Within DD-RSH-CAM, as a correction to r2SCAN, the (010) surface of Ba2SrB3O3N3 [Cc] (remark: a learned potential puts a cut that couldn't be used 0.10 J/m² lower) is found to have an EA (DD-RSH-CAM) of -1.83 eV and an IP (DD-RSH-CAM, most stable surface) of 3.41 eV.
Within DD-RSH-CAM, as a correction to r2SCAN, the (10-11) face of Li6S2Te [P-31m, #162] is found to have an EA (DD-RSH-CAM) of 1.57 eV and an IP (DD-RSH-CAM, most stable surface) of 5.92 eV.